MnCa$_{2}$N$_{3}$ (space group P-1, #2) | r²SCAN (remark: doubtful) | volume 13.3 Å³ per atom
SnPt$_{3}$Sc$_{2}$ (space group P-3m1, #164), (10-10)-oriented surface, 4.0 Å thick layer | r2SCAN+SOC | work function 3.84 eV
Ti$_{3}$NbHfC$_{5}$ (space group I4mm, #107), (110)-oriented surface, 8.8 Å thick layer | r2SCAN+D3(BJ)-ATM+SOC | density of states within about 0.2 eV of the Fermi level 0.212 states/eV per atom
Mo$_{2}$LaSi$_{2}$C (space group P4/mmm, #123) | r²SCAN | energy of formation -0.53 eV per atom
MoWSe$_{2}$Te$_{2}$ (space group P-3m1, #164), Sb dopant on a W site (Sb$_\text{W}$), 1 out of 6 | LDA (remark: doubtful: it includes the strain energy of another functional's geometry) | substitution energy 2.93 eV
Os$_{6}$Ti$_{2}$TaMg$_{3}$ (space group Cmmm, #65) | r²SCAN | density of states within about 0.4 eV of the Fermi level 0.796 states/eV per atom | shear modulus (Hill average) 94.62 GPa | Young's modulus (Hill average) 244.6 GPa | energy of mixing from MgTaOs2 and MgTiOs2 in the P4/mmm structure -3.143 meV/atom | Poisson's ratio (Hill average) 0.292 | longitudinal speed of sound in a polycrystal 4.847 km/s
Al$_{7}$Ga$_{5}$ (space group C2/m, #12) | GGA-PBEsol | calculated band gap 0.00 eV
CoRh$_{4}$ (space group C2/m, #12) | r²SCAN (remark: doubtful) | volume 13.3 Å³ per atom
ReWNb$_{2}$Se$_{8}$ (space group Pmm2, #25) | MS-B86bl | density of states within about 0.4 eV of the Fermi level 0.506 states/eV per atom | spin polarisation near the Fermi level 0.99 % | largest spin moment on one atom 0.108 μB
Cr$_{2}$VC$_{2}$ (space group Cmc2$_{1}$, #36) | PET-OMat-S (machine-learned potential) | energy of formation -0.28 eV per atom
PbLi$_{2}$F$_{6}$ (space group P-31m, #162) | GGA-PBEsol | calculated smallest direct gap 3.230 eV
OsSi$_{2}$ (space group Cmce, #64), (110)-oriented surface, 9.5 Å thick layer | TM (remark: doubtful: it includes the strain energy of another functional's geometry) | surface energy 1.95 J/m²
TeSe$_{2}$, Bi dopant on a Te site (Bi$_\text{Te}$) in a sheet, 1 out of 12 | HSE | net spin moment of the cell 1 μB | largest spin moment on one atom 0.489 μB
Co$_{2}$Ir (space group P-3m1, #164), Ni dopant on a Co site (Ni$_\text{Co}$) (site 4 of 4), 12.5% Ni substitution | r²SCAN (remark: not the ground state) | lattice constant a 2.624 Å | lattice constant c 24.62 Å | mean distance from the doped site to its 12 nearest neighbours 2.550 Å | change in volume per atom -0.002 %
ZnCd$_{3}$Se$_{3}$Te (space group Pm, #6), Au dopant on a Zn site (Au$_\text{Zn}$), 1 out of 4 | r²SCAN | calculated widest gap near the Fermi level 0.709 eV | calculated gap between filled and empty levels 0.000 eV
AsOF (space group P2$_{1}$/c, #14), Ge dopant on an As site (Ge$_\text{As}$), 1 out of 8 | DD-r2SCANH (remark: doubtful) | calculated widest gap near the Fermi level 4.413 eV